Al5Gd3O12 [Ia-3d] by DFT (r2SCAN) (remark: the magnetic order is undecided) -> highest magnetic moment on any atom 6.87 Bohr magnetons, net magnetization 0.00 T, E(lowest non-FM order) − E(FM) -1 meV per magnetic atom